Simulation summary

At the r²SCAN+rVV10 with HSE06 band edges level, the Sr2Ge(001) [Pnma]/RuAl2(101) [Fddd] heterointerface shows a valence offset (film less substrate) of -0.71 eV and a conduction offset (film less substrate) of -0.52 eV. According to r2SCAN, the NiGe/Si(110) metal-semiconductor junction has an interface energy of 0.65 J/m².